Relaxed structures from a DFT study of Nb on Si's site at the Si core of the basal 30° Shockley partial in SiC (P63mc)

They can include metastable forms and reference structures, such as a clean host or a free molecule. Learned potentials proposed many of the starting structures, and made any amorphous part.

The defect in the dipole's cell (C448NbSi447, net moment 1 μB), relaxed in r2SCAN:
896
Lattice="19.1785 -20.1684 -0.681 18.2296 20.1684 0.7312 0 0 12.3107" pbc="T T T"
Si 11.871 0.265 0.047
Si 20.818 -2.198 0.134
C 15.397 -0.33 0.088
C 17.266 -17.958 0.191
Si 20.834 -17.336 0.194
C 20.885 -15.446 0.247
C 20.897 -5.352 0.244
Si 19.105 -4.727 0.23
C 19.052 -2.832 0.159
C 24.432 -2.8 0.186
Si 15.492 -2.218 0.194
Si 26.208 -2.137 0.197
C 15.547 -15.435 0.284
Si 19.111 -14.81 0.258
C 19.139 -12.913 0.288
C 24.514 -12.927 0.316
Si 15.578 -12.287 0.323
Si 20.925 -12.287 0.291
C 15.587 -10.402 0.325
C 20.931 -10.396 0.305
Si 17.365 -9.771 0.302
Si 22.716 -9.763 0.325
C 17.358 -7.878 0.285
C 22.706 -7.861 0.319
Si 15.579 -7.259 0.299
Si 20.918 -7.243 0.286
C 15.561 -5.374 0.272
Si 13.781 -4.755 0.312
Si 24.474 -4.696 0.28
C 13.742 -2.862 0.276
Si 10.25 -2.318 0.337
C 13.798 -12.903 0.363
C 10.251 -10.39 0.427
C 26.294 -10.404 0.386
Si 12.029 -9.772 0.375
C 12.029 -7.891 0.356
Si 10.249 -7.284 0.417
Si 26.286 -7.212 0.393
C 10.247 -5.412 0.421
C 26.282 -5.3 0.36
Si 28.077 -9.768 0.452
C 28.069 -7.856 0.478
Si 8.478 -4.784 0.495
Si 29.896 -4.699 0.544
C 8.486 -2.906 0.535
C 31.674 -5.35 0.597
C 29.94 -2.802 0.604
Si 4.998 -2.221 0.65
Si 8.669 0.248 0.591
C 3.22 -2.845 0.665
Si 31.753 -2.193 0.69
C 5.074 -0.327 0.748
C 31.878 -0.298 0.837
Si 3.325 0.312 0.776
Si 35.419 0.319 0.837
Si 30.14 0.343 0.91
C 3.426 2.203 0.873
Si 7.054 2.787 0.938
C 8.851 2.114 0.989
C 30.198 2.241 1.025
Si 33.735 2.844 0.96
C 7.097 4.685 0.996
Si 5.31 5.338 0.965
Si 7.125 7.86 1.042
Si 28.476 2.971 1.141
Si 10.708 5.296 1.123
Si 32.011 5.374 1.068
C 10.705 7.211 1.125
C 28.485 4.826 1.162
Si 26.705 5.42 1.24
C 26.701 7.298 1.231
Si 12.483 7.853 1.207
Si 28.477 7.905 1.171
C 12.471 9.754 1.217
Si 24.924 10.4 1.227
C 24.927 12.281 1.223
Si 12.475 12.923 1.249
C 24.997 2.252 1.315
C 12.505 4.683 1.259
C 23.181 4.753 1.322
Si 16.081 5.35 1.328
Si 21.404 5.373 1.343
C 16.056 7.246 1.284
C 21.383 7.265 1.309
Si 17.83 7.877 1.304
Si 23.152 7.897 1.284
C 17.82 9.766 1.292
C 23.148 9.777 1.265
Si 14.253 10.39 1.262
Si 19.598 10.4 1.292
C 14.256 12.291 1.282
C 19.604 12.293 1.299
Si 17.829 12.916 1.308
Si 23.158 12.909 1.269
C 17.853 14.805 1.339
C 23.173 14.792 1.3
Si 16.081 15.438 1.339
Si 21.41 15.431 1.337
Si 25.073 0.352 1.437
C 14.344 2.189 1.423
C 19.707 2.216 1.428
Si 12.529 2.785 1.355
Si 17.92 2.837 1.427
Si 23.223 2.865 1.372
C 17.868 4.726 1.359
C 16.131 17.333 1.4
Si 17.921 17.962 1.417
C 23.342 -0.297 1.527
Si 19.808 0.321 1.535
C 18 19.856 1.495
C 18.06 -0.321 1.575
Si 14.454 0.298 1.601
C 19.928 -17.965 1.717
Si 18.163 -17.331 1.737
C 16.394 -2.845 1.732
C 21.73 -2.821 1.696
Si 18.151 -2.209 1.686
Si 23.501 -2.181 1.69
C 12.665 -0.352 1.694
C 18.211 -15.441 1.791
Si 16.44 -14.806 1.822
Si 21.794 -14.817 1.79
C 21.823 -12.918 1.806
Si 18.246 -12.289 1.831
Si 23.617 -12.296 1.849
C 18.256 -10.401 1.84
Si 20.037 -9.765 1.839
C 14.689 -7.878 1.846
C 20.028 -7.87 1.826
Si 18.245 -7.25 1.817
C 18.225 -5.363 1.781
C 23.582 -5.335 1.821
Si 16.44 -4.738 1.793
Si 21.782 -4.716 1.776
C 27.207 -2.721 1.817
Si 12.829 -2.234 1.807
C 16.463 -12.913 1.852
Si 12.909 -12.274 1.908
C 12.92 -10.396 1.904
C 23.613 -10.398 1.871
Si 14.694 -9.768 1.864
Si 25.398 -9.761 1.915
C 25.389 -7.849 1.921
Si 12.909 -7.264 1.883
Si 23.598 -7.231 1.863
C 12.892 -5.378 1.867
Si 11.112 -4.757 1.943
Si 27.192 -4.655 1.905
Si 9.36 -9.774 1.974
C 9.359 -7.898 1.962
Si 7.587 -7.276 2.022
Si 28.968 -7.224 2.034
C 7.596 -5.4 2.045
C 11.067 -2.831 1.95
C 28.977 -5.318 2.052
Si 5.838 -4.75 2.105
Si 7.665 -2.259 2.117
Si 29.051 -2.16 2.144
Si 32.582 -4.723 2.16
C 5.876 -2.856 2.163
C 32.632 -2.826 2.228
Si 2.347 -2.209 2.215
C 7.828 -0.368 2.195
Si 34.43 -2.202 2.266
C 2.419 -0.314 2.292
Si 0.665 0.315 2.314
Si 6.027 0.287 2.277
Si 27.634 0.55 2.347
C 34.519 -0.308 2.365
Si 32.76 0.328 2.401
C 6.128 2.174 2.445
Si 4.346 2.819 2.429
C 29.273 -0.294 2.455
C 32.841 2.218 2.494
C 4.399 4.713 2.487
Si 9.787 2.726 2.62
Si 31.088 2.86 2.565
C 9.8 4.644 2.625
C 31.118 4.749 2.612
Si 8.012 5.308 2.558
C 8.028 7.22 2.58
C 27.618 2.368 2.705
Si 29.363 5.418 2.692
C 29.365 7.296 2.7
Si 9.807 7.849 2.651
C 9.794 9.755 2.68
Si 11.575 10.393 2.746
Si 25.85 2.918 2.825
C 25.824 4.791 2.798
Si 13.401 5.329 2.8
Si 24.052 5.397 2.845
C 13.383 7.231 2.761
C 24.04 7.282 2.821
Si 15.159 7.866 2.811
Si 20.494 7.885 2.846
Si 25.813 7.904 2.777
C 15.148 9.759 2.807
C 20.486 9.771 2.83
C 25.812 9.778 2.758
Si 16.928 10.395 2.829
Si 22.261 10.403 2.809
C 11.573 12.301 2.773
C 16.934 12.292 2.842
C 22.267 12.291 2.811
Si 15.154 12.915 2.831
Si 20.495 12.915 2.839
C 11.612 2.135 2.897
C 22.356 2.23 2.93
C 15.196 4.713 2.868
C 20.528 4.736 2.894
Si 18.747 5.361 2.89
C 18.722 7.255 2.85
C 15.179 14.808 2.862
C 20.516 14.802 2.87
Si 18.749 15.436 2.888
C 18.795 17.33 2.946
C 26.054 -0.247 2.99
Si 22.446 0.335 3.047
C 17.04 2.206 2.976
Si 15.243 2.824 2.951
Si 20.577 2.848 2.953
C 15.405 -0.334 3.132
C 20.7 -0.311 3.093
Si 17.151 0.311 3.089
C 19.05 -2.832 3.24
Si 20.815 -2.199 3.214
C 17.265 -17.961 3.265
Si 20.834 -17.342 3.264
C 20.883 -15.459 3.312
Si 19.111 -14.814 3.335
Si 20.937 -12.289 3.339
C 15.561 -5.374 3.346
C 20.896 -5.35 3.321
Si 19.104 -4.727 3.309
C 13.743 -2.866 3.333
C 24.448 -2.787 3.262
Si 15.492 -2.221 3.259
Si 26.236 -2.118 3.281
Si 11.795 0.254 3.295
C 15.542 -15.437 3.357
C 13.784 -12.904 3.433
C 19.14 -12.916 3.369
C 24.542 -12.927 3.374
Si 15.555 -12.285 3.385
C 15.582 -10.401 3.395
C 20.933 -10.399 3.38
Si 17.36 -9.766 3.375
Si 22.716 -9.764 3.403
C 12.03 -7.892 3.433
C 17.356 -7.875 3.359
C 22.704 -7.862 3.398
Si 15.578 -7.259 3.375
Si 20.916 -7.24 3.362
C 26.284 -5.299 3.435
Si 13.781 -4.757 3.384
Si 24.479 -4.689 3.356
C 10.252 -10.389 3.504
C 26.297 -10.403 3.463
Si 12.031 -9.773 3.451
Si 28.078 -9.767 3.529
Si 10.25 -7.286 3.485
Si 26.287 -7.211 3.47
C 10.246 -5.416 3.492
C 28.07 -7.855 3.555
Si 8.475 -4.791 3.584
Si 29.894 -4.7 3.626
C 8.474 -2.917 3.645
Si 10.23 -2.317 3.597
C 31.673 -5.351 3.675
C 3.22 -2.843 3.737
C 29.936 -2.804 3.694
Si 5 -2.222 3.719
Si 31.748 -2.188 3.775
C 5.084 -0.328 3.791
Si 3.33 0.31 3.833
Si 8.597 0.261 3.841
C 31.858 -0.294 3.933
Si 35.42 0.318 3.914
C 3.429 2.199 3.947
Si 30.1 0.352 4.005
Si 7.043 2.8 4.023
Si 33.734 2.844 4.036
Si 5.316 5.341 4.039
C 8.818 2.136 4.085
C 30.202 2.24 4.109
C 7.095 4.691 4.074
Si 32.008 5.374 4.142
Si 7.137 7.86 4.111
C 10.221 -0.508 4.159
Si 28.472 2.928 4.228
C 28.482 4.803 4.244
Si 10.707 5.296 4.197
C 10.7 7.211 4.2
Si 28.48 7.907 4.249
C 12.509 4.688 4.33
Si 26.708 5.415 4.318
C 26.704 7.295 4.309
Si 12.48 7.852 4.284
C 12.47 9.753 4.294
C 23.148 9.777 4.343
Si 14.253 10.39 4.34
Si 24.924 10.401 4.304
C 24.928 12.282 4.299
Si 12.474 12.923 4.326
Si 23.158 12.91 4.345
C 24.997 2.261 4.389
Si 12.542 2.796 4.426
Si 23.223 2.866 4.447
C 17.867 4.725 4.437
C 23.181 4.754 4.399
Si 16.079 5.348 4.406
Si 21.404 5.373 4.42
C 16.056 7.245 4.362
C 21.383 7.265 4.387
Si 17.83 7.876 4.382
Si 23.152 7.897 4.361
C 17.82 9.766 4.37
Si 19.597 10.399 4.37
C 14.255 12.291 4.36
C 19.604 12.293 4.377
Si 17.829 12.915 4.386
C 17.853 14.805 4.417
C 23.173 14.793 4.373
Si 16.082 15.438 4.416
Si 21.41 15.432 4.412
Si 25.112 0.369 4.498
C 14.361 2.191 4.495
C 19.705 2.215 4.507
Si 17.917 2.835 4.506
C 16.133 17.334 4.477
Si 17.922 17.964 4.495
C 23.363 -0.289 4.587
Si 19.798 0.32 4.615
C 18.002 19.86 4.575
C 18.042 -0.32 4.656
Si 14.539 0.298 4.663
C 19.932 -17.953 4.799
Si 18.159 -17.337 4.812
Si 21.823 -14.836 4.828
C 21.929 -12.983 4.753
C 16.382 -2.84 4.811
C 21.734 -2.819 4.771
Si 18.143 -2.208 4.765
Si 23.506 -2.174 4.762
C 12.85 -0.367 4.751
C 18.2 -15.452 4.86
Si 16.429 -14.805 4.894
C 16.418 -12.911 4.909
Si 18.185 -12.283 4.879
Si 23.652 -12.293 4.903
C 18.248 -10.397 4.912
C 23.616 -10.397 4.948
Si 14.701 -9.776 4.943
Si 20.035 -9.758 4.913
C 14.702 -7.892 4.924
C 20.02 -7.86 4.896
Si 18.241 -7.247 4.893
Si 23.599 -7.229 4.939
C 12.926 -5.418 4.944
C 18.218 -5.359 4.859
C 23.583 -5.333 4.894
Si 16.434 -4.735 4.871
Si 21.784 -4.716 4.854
C 27.198 -2.731 4.898
Si 12.874 -2.261 4.881
Si 12.912 -12.274 4.988
C 12.922 -10.396 4.983
Si 25.4 -9.758 4.992
C 9.363 -7.89 5.04
C 25.391 -7.846 4.999
Si 12.927 -7.285 4.961
Si 11.153 -4.838 5.018
Si 27.189 -4.658 4.983
C 11.168 -3.009 5.02
Si 9.362 -9.77 5.053
Si 7.586 -7.277 5.101
Si 28.968 -7.225 5.113
C 7.589 -5.405 5.125
C 28.974 -5.321 5.13
Si 5.828 -4.755 5.183
Si 32.583 -4.724 5.237
C 5.843 -2.869 5.243
Si 7.603 -2.253 5.198
Si 29.022 -2.148 5.223
C 32.636 -2.828 5.303
Si 2.354 -2.208 5.293
Si 34.433 -2.202 5.343
C 7.618 -0.361 5.295
C 2.437 -0.311 5.369
C 34.525 -0.307 5.44
Si 0.675 0.32 5.394
Si 5.933 0.3 5.368
C 29.161 -0.263 5.516
Si 32.772 0.33 5.471
C 6.11 2.181 5.525
Si 4.345 2.822 5.508
C 32.845 2.22 5.572
Si 31.093 2.863 5.639
C 4.412 4.701 5.562
Si 8.012 5.308 5.636
Si 9.806 2.739 5.687
C 9.805 4.651 5.702
C 31.121 4.752 5.69
C 8.022 7.221 5.662
Si 9.804 7.848 5.731
C 27.589 2.372 5.778
Si 29.366 5.421 5.762
C 13.38 7.229 5.84
C 29.368 7.297 5.776
C 9.794 9.755 5.758
C 25.813 9.78 5.835
Si 11.575 10.393 5.824
C 10.247 -0.516 5.899
Si 25.835 2.928 5.899
C 15.193 4.713 5.949
C 25.819 4.798 5.877
Si 13.398 5.326 5.881
Si 24.049 5.401 5.922
C 18.723 7.255 5.928
C 24.039 7.285 5.898
Si 15.158 7.865 5.889
Si 20.494 7.885 5.924
Si 25.814 7.905 5.853
C 15.147 9.759 5.885
C 20.486 9.771 5.907
Si 16.928 10.394 5.907
Si 22.262 10.404 5.887
C 11.572 12.3 5.85
C 16.933 12.291 5.92
C 22.268 12.293 5.888
Si 15.155 12.915 5.908
Si 20.496 12.916 5.917
C 15.18 14.807 5.94
C 20.518 14.803 5.947
C 25.947 -0.285 6.047
C 11.643 2.154 5.956
C 22.36 2.23 6.007
Si 15.239 2.823 6.031
Si 20.579 2.847 6.03
C 20.529 4.736 5.971
Si 18.748 5.361 5.967
Si 18.75 15.437 5.965
C 18.798 17.332 6.023
Si 22.457 0.335 6.114
Si 27.589 0.554 6.141
C 17.037 2.206 6.058
C 15.396 -0.329 6.243
C 20.708 -0.311 6.166
Si 11.871 0.265 6.202
Si 17.147 0.312 6.187
C 17.265 -17.959 6.346
Si 20.834 -17.312 6.35
C 19.052 -2.832 6.315
C 24.432 -2.8 6.341
Si 15.491 -2.217 6.349
Si 20.818 -2.199 6.289
C 15.545 -15.433 6.44
C 20.889 -15.381 6.402
Si 19.059 -14.827 6.413
C 18.904 -12.964 6.439
C 17.359 -7.876 6.441
Si 20.914 -7.248 6.442
C 15.56 -5.374 6.427
C 20.896 -5.354 6.399
Si 19.104 -4.727 6.385
Si 24.473 -4.696 6.435
C 13.742 -2.862 6.431
Si 26.208 -2.137 6.353
C 13.789 -12.903 6.518
C 24.517 -12.929 6.47
Nb 20.877 -12.436 6.455
Si 15.564 -12.288 6.479
C 15.585 -10.403 6.48
C 26.295 -10.403 6.541
C 20.918 -10.312 6.468
Si 12.032 -9.774 6.531
Si 17.362 -9.769 6.458
Si 22.714 -9.76 6.481
C 12.03 -7.892 6.512
C 22.711 -7.855 6.475
Si 15.579 -7.259 6.454
Si 26.288 -7.21 6.549
C 26.282 -5.299 6.515
Si 13.78 -4.755 6.467
Si 10.251 -2.318 6.492
C 10.253 -10.39 6.582
Si 28.077 -9.768 6.607
C 28.07 -7.855 6.633
Si 10.251 -7.285 6.572
C 10.248 -5.413 6.577
Si 8.478 -4.785 6.651
Si 29.896 -4.699 6.699
C 8.487 -2.907 6.69
Si 8.67 0.246 6.747
C 31.674 -5.35 6.752
C 3.219 -2.843 6.821
C 29.94 -2.801 6.759
Si 4.997 -2.22 6.805
Si 31.753 -2.192 6.845
C 5.072 -0.324 6.904
Si 3.322 0.317 6.932
C 31.878 -0.297 6.992
Si 35.418 0.319 6.992
C 3.423 2.212 7.029
Si 30.14 0.344 7.065
C 8.854 2.112 7.145
Si 7.058 2.784 7.094
Si 33.735 2.845 7.116
Si 5.314 5.332 7.12
C 30.2 2.242 7.18
C 7.1 4.682 7.152
Si 32.009 5.375 7.224
Si 7.127 7.859 7.196
Si 28.477 2.971 7.297
C 28.486 4.827 7.318
Si 10.705 5.296 7.278
C 10.699 7.211 7.28
Si 28.481 7.905 7.327
C 12.503 4.683 7.414
Si 26.706 5.421 7.395
C 16.056 7.246 7.439
C 26.703 7.298 7.386
Si 12.479 7.853 7.362
Si 23.152 7.897 7.439
C 12.47 9.754 7.372
C 17.82 9.766 7.448
C 23.148 9.777 7.421
Si 14.252 10.39 7.417
Si 19.597 10.4 7.447
Si 24.924 10.4 7.383
C 14.256 12.291 7.437
C 24.927 12.281 7.378
Si 12.475 12.923 7.404
Si 23.158 12.909 7.425
C 24.997 2.252 7.47
Si 12.528 2.786 7.51
Si 23.223 2.865 7.527
C 17.868 4.726 7.514
C 23.181 4.753 7.477
Si 16.081 5.35 7.483
Si 21.404 5.373 7.498
C 21.383 7.265 7.465
Si 17.83 7.876 7.46
C 19.604 12.293 7.455
Si 17.828 12.916 7.463
C 17.853 14.806 7.494
C 23.173 14.792 7.456
Si 16.081 15.439 7.494
Si 21.409 15.432 7.492
Si 25.073 0.352 7.592
C 14.344 2.19 7.579
C 19.707 2.216 7.584
Si 17.92 2.837 7.583
C 16.132 17.334 7.555
Si 17.922 17.964 7.572
C 18.001 19.861 7.65
C 18.06 -0.321 7.731
C 23.342 -0.297 7.682
Si 19.808 0.321 7.691
Si 18.15 -2.209 7.842
Si 23.501 -2.181 7.845
C 12.665 -0.351 7.85
Si 14.454 0.299 7.756
C 19.93 -17.951 7.872
Si 18.159 -17.336 7.898
C 18.221 -5.359 7.937
Si 16.439 -4.736 7.948
Si 21.782 -4.717 7.932
C 16.393 -2.844 7.888
C 21.73 -2.822 7.851
C 18.2 -15.452 7.958
Si 16.431 -14.806 7.984
Si 21.825 -14.834 7.995
C 16.423 -12.912 8.029
Si 18.19 -12.285 8.015
Si 23.664 -12.289 8.036
C 18.248 -10.397 8.001
C 23.62 -10.393 8.028
Si 14.696 -9.77 8.023
Si 20.032 -9.751 8.006
C 14.691 -7.879 8.003
C 20.019 -7.855 7.993
Si 12.91 -7.265 8.039
Si 18.242 -7.245 7.976
Si 23.599 -7.228 8.018
C 12.892 -5.379 8.023
C 23.582 -5.332 7.977
C 27.207 -2.721 7.972
Si 12.829 -2.234 7.963
C 21.943 -12.975 8.137
Si 12.913 -12.275 8.07
C 12.922 -10.397 8.062
Si 9.361 -9.774 8.13
Si 25.402 -9.756 8.072
C 9.36 -7.898 8.117
C 25.392 -7.845 8.077
Si 11.112 -4.758 8.099
Si 27.192 -4.654 8.06
C 11.067 -2.832 8.106
Si 7.588 -7.276 8.177
Si 28.968 -7.223 8.19
C 7.597 -5.4 8.2
C 28.977 -5.318 8.207
Si 5.838 -4.749 8.26
Si 32.582 -4.722 8.315
C 5.876 -2.855 8.318
Si 7.666 -2.26 8.272
Si 29.051 -2.16 8.3
C 7.829 -0.369 8.35
C 32.632 -2.825 8.383
Si 2.347 -2.207 8.37
Si 34.43 -2.202 8.422
C 2.419 -0.311 8.448
Si 6.029 0.284 8.432
C 34.519 -0.307 8.521
Si 0.667 0.322 8.469
Si 27.634 0.55 8.503
C 29.273 -0.293 8.61
Si 32.76 0.329 8.557
C 6.133 2.168 8.6
Si 4.354 2.812 8.587
C 4.417 4.697 8.647
C 32.842 2.219 8.651
Si 31.089 2.861 8.721
Si 8.011 5.308 8.716
C 8.022 7.221 8.742
Si 9.787 2.726 8.776
C 9.8 4.644 8.781
C 31.119 4.75 8.77
Si 29.364 5.419 8.849
Si 9.803 7.849 8.809
C 9.794 9.756 8.836
C 27.618 2.369 8.86
C 13.381 7.231 8.916
C 29.368 7.296 8.859
Si 25.814 7.904 8.932
C 25.812 9.778 8.914
Si 11.575 10.393 8.902
C 11.573 12.301 8.928
Si 25.85 2.918 8.98
C 15.195 4.713 9.023
C 20.528 4.736 9.049
C 25.825 4.791 8.953
Si 13.4 5.329 8.955
Si 18.747 5.361 9.045
Si 24.052 5.397 9
C 18.722 7.255 9.005
C 24.04 7.282 8.976
Si 15.159 7.866 8.966
Si 20.494 7.885 9.001
C 15.147 9.759 8.962
C 20.486 9.771 8.985
Si 16.928 10.395 8.984
Si 22.261 10.403 8.964
C 16.933 12.292 8.998
C 22.267 12.291 8.966
Si 15.154 12.916 8.986
Si 20.495 12.916 8.994
C 15.179 14.808 9.017
C 20.516 14.802 9.025
Si 18.749 15.436 9.043
C 26.054 -0.247 9.146
C 11.612 2.135 9.053
C 17.04 2.206 9.131
C 22.356 2.23 9.085
Si 15.242 2.824 9.106
Si 20.577 2.848 9.108
C 18.795 17.331 9.1
C 20.7 -0.311 9.249
Si 17.151 0.311 9.245
Si 22.446 0.335 9.202
C 15.405 -0.333 9.288
C 17.265 -17.961 9.426
Si 20.835 -17.34 9.431
C 19.05 -2.832 9.395
C 24.449 -2.786 9.418
Si 15.492 -2.221 9.414
Si 20.815 -2.198 9.369
Si 26.236 -2.118 9.436
C 20.884 -15.456 9.492
C 15.543 -15.437 9.521
Si 19.112 -14.813 9.49
C 19.142 -12.916 9.516
C 20.934 -10.397 9.541
Si 17.36 -9.767 9.538
C 17.355 -7.875 9.52
Si 15.578 -7.259 9.533
Si 20.916 -7.238 9.522
C 15.561 -5.374 9.502
C 20.896 -5.348 9.48
Si 13.781 -4.757 9.54
Si 19.104 -4.726 9.464
Si 24.48 -4.689 9.512
C 13.743 -2.866 9.488
Si 11.794 0.254 9.451
C 13.786 -12.904 9.603
C 24.546 -12.925 9.57
Si 15.558 -12.285 9.568
Si 20.937 -12.287 9.554
C 15.582 -10.401 9.559
C 26.298 -10.402 9.62
Si 12.031 -9.773 9.607
Si 22.717 -9.762 9.559
C 12.03 -7.891 9.589
C 22.704 -7.861 9.552
Si 10.25 -7.286 9.641
Si 26.288 -7.21 9.626
C 10.246 -5.415 9.647
C 26.284 -5.299 9.591
C 10.252 -10.389 9.66
Si 28.079 -9.766 9.685
C 28.071 -7.854 9.711
Si 8.475 -4.79 9.74
C 31.673 -5.351 9.83
Si 29.894 -4.7 9.782
C 8.474 -2.917 9.801
C 29.935 -2.803 9.849
Si 10.229 -2.317 9.753
C 3.22 -2.843 9.892
Si 5 -2.221 9.875
Si 31.747 -2.188 9.93
C 5.083 -0.327 9.947
Si 3.33 0.311 9.99
Si 8.596 0.262 9.996
C 31.858 -0.294 10.088
Si 35.42 0.318 10.071
C 3.429 2.2 10.104
Si 30.1 0.352 10.161
C 8.818 2.137 10.241
Si 7.043 2.801 10.179
Si 33.734 2.844 10.195
C 7.095 4.692 10.233
Si 5.317 5.343 10.203
C 10.22 -0.507 10.315
C 30.202 2.24 10.264
Si 32.009 5.374 10.304
Si 7.14 7.861 10.285
Si 28.472 2.928 10.384
C 28.482 4.803 10.4
Si 10.707 5.297 10.353
C 10.7 7.212 10.357
Si 12.48 7.853 10.439
Si 28.48 7.907 10.406
C 12.47 9.754 10.45
C 24.997 2.261 10.544
C 12.509 4.688 10.486
Si 26.708 5.415 10.474
C 16.056 7.245 10.517
C 21.383 7.265 10.542
C 26.704 7.295 10.464
Si 17.83 7.876 10.537
Si 23.152 7.897 10.516
C 17.82 9.766 10.525
C 23.148 9.777 10.498
Si 14.253 10.39 10.495
Si 19.597 10.399 10.525
Si 24.924 10.401 10.459
C 14.256 12.291 10.515
C 19.604 12.293 10.533
C 24.928 12.283 10.454
Si 12.475 12.923 10.482
Si 17.829 12.915 10.541
Si 23.158 12.91 10.5
C 23.173 14.793 10.528
Si 12.542 2.796 10.582
Si 23.223 2.866 10.602
C 17.867 4.725 10.592
C 23.181 4.754 10.554
Si 16.079 5.348 10.561
Si 21.404 5.374 10.575
C 17.853 14.805 10.572
Si 16.082 15.438 10.572
Si 21.41 15.432 10.567
C 16.133 17.334 10.633
Si 17.922 17.964 10.649
C 23.363 -0.288 10.742
Si 25.112 0.37 10.653
C 14.361 2.191 10.651
C 19.705 2.215 10.662
Si 17.917 2.835 10.661
C 18.003 19.861 10.728
C 18.042 -0.319 10.811
Si 14.539 0.298 10.819
Si 19.798 0.32 10.77
C 21.735 -2.818 10.927
Si 18.144 -2.208 10.92
Si 23.506 -2.173 10.918
C 12.849 -0.366 10.907
C 19.93 -17.965 10.954
Si 18.164 -17.332 10.972
C 18.212 -15.441 11.025
Si 21.791 -14.812 11.036
C 18.221 -5.362 11.015
Si 16.435 -4.736 11.027
Si 21.785 -4.714 11.009
C 16.383 -2.841 10.967
Si 12.874 -2.261 11.037
Si 16.441 -14.806 11.057
C 16.464 -12.912 11.087
C 21.823 -12.915 11.083
Si 12.911 -12.273 11.149
Si 18.247 -12.289 11.067
Si 23.618 -12.295 11.089
C 12.921 -10.395 11.14
C 18.256 -10.4 11.073
C 23.614 -10.397 11.105
Si 14.699 -9.774 11.102
Si 20.037 -9.765 11.075
Si 25.399 -9.76 11.148
C 14.7 -7.891 11.081
C 20.027 -7.869 11.061
Si 12.926 -7.284 11.117
Si 18.243 -7.25 11.051
Si 23.598 -7.23 11.094
C 12.926 -5.417 11.1
C 23.583 -5.334 11.051
Si 27.189 -4.658 11.138
C 27.198 -2.731 11.053
Si 9.361 -9.77 11.208
C 9.362 -7.89 11.195
C 25.39 -7.847 11.154
Si 11.152 -4.837 11.173
C 11.168 -3.008 11.175
Si 7.586 -7.277 11.256
Si 28.968 -7.225 11.268
C 7.588 -5.405 11.28
C 28.974 -5.321 11.286
Si 5.828 -4.756 11.338
Si 32.583 -4.724 11.392
C 5.843 -2.869 11.398
Si 7.602 -2.251 11.354
Si 2.354 -2.209 11.448
Si 29.022 -2.148 11.379
C 32.636 -2.829 11.458
Si 34.433 -2.203 11.498
C 7.616 -0.358 11.45
C 2.438 -0.314 11.525
Si 0.673 0.314 11.549
Si 5.93 0.303 11.523
C 34.525 -0.308 11.596
Si 32.771 0.329 11.626
C 29.16 -0.263 11.671
C 6.104 2.189 11.68
C 32.844 2.219 11.729
Si 4.336 2.832 11.665
C 4.393 4.722 11.721
Si 9.805 2.739 11.843
Si 31.092 2.862 11.796
C 31.12 4.75 11.847
Si 8.014 5.31 11.794
C 8.03 7.221 11.825
C 27.589 2.372 11.933
C 9.806 4.651 11.859
Si 29.365 5.421 11.919
C 29.367 7.297 11.934
Si 9.808 7.849 11.89
C 9.795 9.756 11.914
C 25.819 4.798 12.032
Si 13.399 5.326 12.036
C 13.381 7.229 11.994
Si 15.159 7.865 12.044
Si 25.813 7.905 12.008
C 15.147 9.759 12.04
C 25.813 9.78 11.991
Si 11.575 10.393 11.98
Si 22.262 10.404 12.042
C 11.573 12.3 12.006
C 22.268 12.293 12.043
C 10.246 -0.515 12.054
C 11.642 2.154 12.112
Si 25.835 2.928 12.054
C 15.194 4.713 12.104
C 20.529 4.736 12.126
Si 18.748 5.361 12.123
Si 24.049 5.401 12.077
C 18.723 7.255 12.083
C 24.038 7.285 12.053
Si 20.494 7.885 12.079
C 20.486 9.771 12.063
Si 16.928 10.394 12.062
C 16.934 12.291 12.075
Si 15.155 12.915 12.064
Si 20.496 12.916 12.072
C 15.18 14.807 12.095
C 20.518 14.803 12.103
Si 18.75 15.437 12.12
C 25.947 -0.285 12.202
C 17.038 2.206 12.213
C 22.36 2.23 12.162
Si 15.239 2.823 12.187
Si 20.579 2.847 12.185
C 18.798 17.332 12.178
C 20.708 -0.31 12.321
Si 17.147 0.312 12.342
Si 22.457 0.336 12.269
Si 27.589 0.554 12.297
